Simulation summary

formula; case; theory; remark; result
amorphous In-Ga-O with In:Ga = 3:1; "Ga atom (neighbours O at 1.81, 1.88 and 1.89 Å; nearest metal Ga at 3.29 Å; 1.84 Å from the defect) with the most spin in its sphere at an O vacancy (charge +1; the missing O was bonded to 2 In and 2 Ga; nearest metals Ga at 1.8 Å, Ga at 2.2 Å, In at 2.5 Å, In at 2.6 Å and In at 3.6 Å)"; r²SCAN; "a learned potential made the glass; it may ionize in a larger cell; this form is never the stable one in HSE06"; "atomic s spin population ρ_s in the PAW sphere 0.116 electrons; l = 1 projected spin population in the atom's PAW augmentation sphere 0.108 electrons; n_d↑ − n_d↓ in the atom's PAW sphere 0.004 electrons"
Ga2O3 in the amorphous state; O atom (bonded to 3 Ga at 1.83 to 2.01 Å), pristine structure from quench run 4; LAK on r²SCAN geometries; "such values missed their lab check; a learned potential made the glass"; ¹⁷O quadrupole coupling constant (C_Q) 5.83 MHz
loss of one H atom from adsorbed CH3CCH to the Al/Rh-terminated RhAl(110) surface, leaving CH3CC* and H*; -; harmonic transition-state theory on optB88-vdW//rev-vdW-DF2; the same calculation in rev-vdW-DF2 missed its lab check on barriers; "log10 of the rate constant of the forward reaction in s⁻¹ at 200 °C 0.5; log10 of the rate constant of the forward reaction in s⁻¹ at 300 °C 3.0; log10 of the rate constant of the forward reaction in s⁻¹ at 400 °C 4.7; log10 k_b (s⁻¹ per site, unit coverages) at 300 °C 5.5; log10 of the reactive sticking probability at 300 °C 0.0"
Ta in place of one Mo atom 1.2 Å below the Si-terminated hexagonal MoSi2(10-11) surface; -; r²SCAN+rVV10 on rescaled rev-vdW-DF2 geometries; the same calculation in rev-vdW-DF2 missed its lab check on pure metals; "Ta_Mo defect formation energy with chemical potentials from solid Ta and solid Mo 0.16 eV; segregation energy ΔE_seg referenced to a like site 4.6 Å beneath the surface (negative values favour this site) 0.07 eV"
isolated neutral Li–Cd diatomic system; lowest electronic state found, relative to the separated-atom limit; scalar-relativistic LDA; not checked against measurements; "interaction energy ΔE_int at 0.1 Å 9662.3 eV; interaction energy ΔE_int at 0.125 Å 6657.0 eV; interaction energy ΔE_int at 0.15 Å 4835.5 eV; interaction energy ΔE_int at 0.2 Å 2863.8 eV; interaction energy ΔE_int at 0.25 Å 1851.2 eV; interaction energy ΔE_int at 0.3 Å 1237.0 eV"
OH-terminated amorphous HfO2 (6.7 OH nm⁻²); "reaction O-[C3H9Si]* + Hf(NEtMe)4 → O-Hf(NEtMe)3* + [C3H9Si]NEtMe (Hf(NEtMe)4 = tetrakis(ethylmethylamido)hafnium) at a full inhibitor layer of (dimethylamino)trimethylsilane (bound by SiMe3(NMe2) + H* → SiC3H9* + C2H7N; 2.5 per nm²), less one molecule per cell,, A = 1.19 nm² per cell"; optB88-vdW//r²SCAN+rVV10; "not checked against measurements; one patch of a glass that a learned potential made; other bonds change too"; "E_TS − E(separated reactants) -0.21 eV; final-state energy with products adsorbed, relative to reactants at infinite separation -1.79 eV; E(separated products) − E(separated reactants) -0.91 eV"
a-In–Ga–Zn–O with cation ratio In:Ga:Zn = 5:1:6; "H atom (neighbours Zn at 1.66 Å (which has 3 O), In at 2.03 Å (4 O); nearest O at 2.59 and 2.62 Å) at interstitial H (charge -1; as H on metal; nearest metals Zn at 1.7 Å, In at 2.0 Å, In at 2.6 Å, Zn at 3.0 Å and Ga at 3.1 Å)"; LAK on r²SCAN geometries; "such values missed their lab check, which had only other elements; a learned potential made the glass; usually not the lowest form at this charge"; "²H C_Q 0.058 MHz; η (EFG) 0.36"
GaF3(01-12) at its fivefold site; reaction Ga(NH3)2* + 3 F* → Ga vacancy + GaF3(NH3)2(g) at a top Ga atom (originally bonded to 5 F), 2.01 nm² cell; rev-vdW-DF2//r²SCAN+rVV10; "not checked against measurements; a state may be metastable"; ΔE_des of the etch product 3.92 eV